4H-silicon carbide, iron interstitial (Fe_i), 4H structure, charge-neutral defects at 1e20 cm⁻³, 2 unpaired spins each
functional: HSE06 (partly with r2SCAN force constants) + T-matrix and Boltzmann transport
remark: the same calculation in r2SCAN missed its lab check; leaves out scattering by the defect's spin or reorientation; from a small supercell, whose images affect the defect strongly
lattice thermal conductivity at 300 K (perpendicular to c): 158 W/(m K)
lattice thermal conductivity at 300 K (along c): 138 W/(m K)

zinc-blende InP (F-43m), Fe on In's site, charge -1, 4 unpaired electrons, no free-carrier scattering, 1e20 defects/cm³
functional: r2SCAN + T-matrix and Boltzmann transport
remark: this method missed its lab check on dopants that give free carriers; the defect's scattering is probably a little low; leaves out scattering by the defect's spin or reorientation
lattice thermal conductivity at 300 K (with only the defect's force-constant change): 48.1 W/(m K)

wurtzite aluminum nitride, aluminum-site molybdenum (Mo_Al), +3 charge state, 1 × 10²⁰ defects per cm³, excluding scattering by free carriers, isotropic average
functional: PBEsol (partly with r2SCAN force constants) + T-matrix and Boltzmann transport
remark: the same calculation in r2SCAN missed its lab check on dopants that give free carriers; the defect's scattering is probably a little low; from a small supercell, whose images affect the defect strongly
lattice thermal conductivity at 300 K (free paths limited by boundaries to 20 nm): 23.5 W/(m K)
lattice thermal conductivity at 300 K (free paths limited by boundaries to 100 nm): 42.3 W/(m K)
lattice thermal conductivity at 300 K (free paths limited by boundaries to 1000 nm): 66.3 W/(m K)

hexagonal gallium(III) nitride, gallium-site zinc (Zn_Ga), charge state -1, free-carrier scattering neglected, directionally averaged
functional: PBEsol (partly with r2SCAN force constants) + T-matrix and Boltzmann transport
remark: the same calculation in r2SCAN missed its lab check on dopants that give free carriers; the defect's scattering is probably a little low
lattice thermal conductivity at 300 K (1e17 defects/cm³): 224 W/(m K)
lattice thermal conductivity at 300 K (1e18 defects/cm³): 224 W/(m K)
lattice thermal conductivity at 300 K (1e19 defects/cm³): 217 W/(m K)
lattice thermal conductivity at 300 K (1e20 defects/cm³): 178 W/(m K)
lattice thermal conductivity at 300 K (1e21 defects/cm³): 101 W/(m K)

ZnInGaO4 (R3m), Sb on In's site, ordered model, charge +2, no free-carrier scattering, 1e20 defects/cm³, averaged over directions
functional: HSE06 (partly with r2SCAN force constants) + T-matrix and Boltzmann transport
remark: the same calculation in r2SCAN missed its lab check on dopants that give free carriers; the defect's scattering is probably a little low; the real, disordered material conducts heat much less well
lattice thermal conductivity at 300 K (with only the defect's force-constant change): 23.0 W/(m K)

zinc-blende GeSi (F-43m), silicon-site niobium (Nb_Si), ordered model, q = -1, spin moment 2 μ_B, without phonon-carrier scattering, n_def = 1×10²⁰ cm⁻³
functional: r2SCAN + T-matrix and Boltzmann transport
remark: this method missed its lab check on dopants that give free carriers; leaves out scattering by the defect's spin or reorientation; the real, disordered material conducts heat much less well
lattice thermal conductivity at 300 K (with only the defect's mass change): 72.0 W/(m K)
lattice thermal conductivity at 300 K (with only the defect's force-constant change): 50.1 W/(m K)

rutile stannic oxide (P4_2/mnm)
functional: PBEsol (partly with r2SCAN force constants) + Boltzmann transport (3- and 4-phonon and isotope scattering)
remark: not checked against measurements
lattice thermal conductivity at 300 K (perpendicular to c): 33.1 W/(m K)
lattice thermal conductivity at 300 K (along c): 49.0 W/(m K)
measured: thermal conductivity 51.4 W/(m K) (tetragonal, single crystal, along c, 298 K, laser flash)

zinc-blende GaP (F-43m), Cl on P's site, charge +2, no free-carrier scattering
functional: PBEsol (partly with r2SCAN force constants) + T-matrix and Boltzmann transport
remark: the same calculation in r2SCAN missed its lab check on dopants that give free carriers; the defect's scattering is probably a little low
lattice thermal conductivity at 300 K (1e17 defects/cm³): 96.3 W/(m K)
lattice thermal conductivity at 300 K (1e18 defects/cm³): 91.2 W/(m K)
lattice thermal conductivity at 300 K (1e19 defects/cm³): 69.1 W/(m K)
lattice thermal conductivity at 300 K (1e20 defects/cm³): 35.4 W/(m K)
lattice thermal conductivity at 300 K (1e21 defects/cm³): 14.5 W/(m K)